DFT results

| compound | case | functional | remark | local moment on the S atom (charge -2, in its PAW sphere) [μB] |
|---|---|---|---|---|
| alpha-Si$_3$N$_4$ | S$_{N}$, 6c site, 3-fold coordinated by silicon, average site–Si distance 1.73 Å | r²SCAN | this charge state isn't settled | 0.09 |